Simulation summary

[HISS+SOC] Ba2Se3 (space group I41md), (110) surface, 10.7 Å film: calculated smallest direct gap = 2.352 eV
[HSE] SrHOBr (010) surface (space group C2/m, no. 12), 10.6 Å slab: calculated smallest direct gap = 5.445 eV
[BEEF-vdW] CdHgZn3Te5 (11-20) surface (space group R3m, no. 160), 4.4 Å slab: calculated smallest direct gap = 1.885 eV
[N12] Rb2NaRhF6 (110) surface (space group Fm-3m, no. 225), 12.0 Å slab: calculated smallest direct gap = 1.540 eV
[HSE] HgTl2SnI4 (010) surface (space group C2/m, no. 12), 7.0 Å slab: calculated smallest direct gap = 2.186 eV
[HSE] Rb2MgCl2Br2 (space group I4/mmm): calculated smallest direct gap = 5.636 eV
[r²SCAN] ordered MgSe0.5Te0.5 (110) surface (space group P4/mmm, no. 123), 17.1 Å slab: calculated smallest direct gap = 1.591 eV
[DFT-LDA] Sb2SSeTe (space group C2/m, no. 12), sheet, thickness of 3 layers (remark: doubtful: the gap is so narrow that the bands may be crossed or inverted): calculated smallest direct gap = 0.074 eV
[HSE] La4Bi2AsN2 (010) surface (space group C2/m, no. 12), 8.3 Å slab: calculated smallest direct gap = 0.389 eV
[HSE] SnSSe (space group F-43m, no. 216): calculated smallest direct gap = 1.560 eV
[HSE06+D3] ZrTeSe4 (space group C2/m, no. 12): calculated smallest direct gap = 1.043 eV
[MS0] Zr2Pt2GaBi (space group I-42d, no. 122): calculated smallest direct gap = 1.092 eV